{"compound": "aqueous cleavage of the Si-O bond of Si(OH)2-O in the ring Si(OH)2O(Si(OH)2O)3 (a cluster model of SiO2) by water", "system": "3 further explicit waters, in pure water, associative path", "method": "ωB97M-V/SMD//B3LYP-D4", "remark": "this method missed its lab check", "free energy of the pre-reaction complex with respect to the isolated reactants at 25 °C [kJ/mol]": -7.9, "activation free energy from the separated reactants to the first transition state (Si–O bond formation) at 25 °C [kJ/mol]": 40.4, "ΔG of the first intermediate (adduct) vs. separated reactants at 25 °C [kJ/mol]": 35.9, "Gibbs energy ΔG of the 2nd intermediate (addition complex) relative to the infinitely separated reactants at 25 °C [kJ/mol]": 71.6, "Gibbs free energy change at 25 °C from the isolated reactants to the third transition state (transfer of hydrogen) [kJ/mol]": 74.0, "relative free energy ΔG of the adduct INT3 at 25 °C with the separated reactants as reference [kJ/mol]": 62.2}
{"compound": "the aqueous cleavage of the In-Sb bond of In(OH)2(H2O)-SbH2 (a cluster model of InSb) by OH⁻", "system": "3 further explicit waters, etchant at 1 mol/L, hydrolysis", "method": "ωB97M-V/C-PCM//B3LYP-D4", "remark": "this method missed its lab check; includes the metal's uptake of water; the metal may hold too few waters", "free energy of the pre-reaction complex with respect to the isolated reactants at 25 °C [kJ/mol]": -58.9, "Gibbs energy of the intermediate relative to the separated reactants (with the bond broken and no new group other than water on the metal, 25 °C) [kJ/mol]": 29.6, "relative free energy of the second transition structure (H transfer) at 25 °C, with the sum of the isolated reactants set to zero [kJ/mol]": 60.9, "relative Gibbs energy of the post-reaction complex (25 °C, separated reactants as zero) [kJ/mol]": 14.2}